crystal & case & method & remark & isotropic ¹¹⁵In HFCC [MHz] & principal ¹¹⁵In hyperfine coupling constant of least magnitude [MHz] & ¹¹⁵In hyperfine coupling tensor principal component (intermediate in magnitude) [MHz] & ¹¹⁵In hyperfine interaction along the principal axis of strongest coupling [MHz] \\
\hline
amorphous phase of InGaZnO$_4$ (270 K/ps quench) & In atom (neighbours O at 2.16, 2.23, 2.25, 2.32 and 2.34 Å; nearest metal Ga at 2.97 Å; 2.08 Å from the defect) with the most spin in its sphere at an O vacancy (charge +1; the missing O was bonded to 3 In and 1 Ga; nearest metals In at 2.1 Å, In at 2.3 Å, Ga at 2.7 Å, In at 2.8 Å and In at 3.6 Å) & LAK on r²SCAN geometries & not checked against measurements; a learned potential made the glass; it may ionize in a larger cell; the isotropic part lacks core polarization; this form is never the stable one in HSE06 & 5251 & 5170 & 5173 & 5411 \\